Calculated properties

When Sc4NiPdCu2 intermetallic (R-3m, #166) is calculated with DFT-r2SCAN, the bulk modulus is 107 GPa.
When Ta3Fe intermetallic (Pm-3n, #223) is calculated with DFT-r2SCAN, the bulk modulus is 194 GPa.
When the zinc rhodium tin sulfide ZnRhSnS4 (Imma, #74) is calculated with DFT-r2SCAN, the bulk modulus is 84 GPa.
We ran DFT-r2SCAN on YZrO3 (C2) and found that its bulk modulus is 168 GPa.
When CaCoIn6 intermetallic (P4/mmm, #123) is calculated with DFT-r2SCAN, the bulk modulus is 53 GPa.
We ran r²SCAN+U on SrV4O9 (P4/n) and found that its bulk modulus is 55 GPa.
We ran r²SCAN+rVV10 on InCdSbS (R3m, #160) and found that its bulk modulus is 50 GPa.
We ran DFT-r2SCAN on Co4La2Ge3As (P4mm, #99) and found that its bulk modulus is 109 GPa.
We ran DFT-r2SCAN on CuGeTeO6 (C2/c, #15) and found that its bulk modulus is 126 GPa.
When CaMgAl intermetallic (Amm2, #38) is calculated with DFT-r2SCAN, the bulk modulus is 43 GPa.
When the manganese palladium antimonide MnPd9Sb2 (P4/mmm, #123) is calculated with DFT-r2SCAN, the bulk modulus is 162 GPa.
We ran r²SCAN+U on Mn3(PO4)2 (P21/c) and found that its bulk modulus is 90 GPa.